Simulation summary

Within r2SCAN+U, Ba2VO4 in I4/mmm is found to have an avg. Bader vol. (Ba) of 23.1 Å3, an avg. Bader vol. (V) of 6.9 Å3 and an avg. Bader vol. (O) of 13.3 Å3.